First-principles data

Q: What does DD-RSH-CAM give for P on N's site in β-Si3N4 (space group P63/m) (on the 6h site with 3 Si neighbours at a mean 1.74 Å) (remark: this charge state isn't settled)?
A: The nearest-neighbour distance dNN of P (neighbour: Si), charge -4 is 2.14 Å and the displacement of P from the lattice site in charge state -4 is 1.97 Å.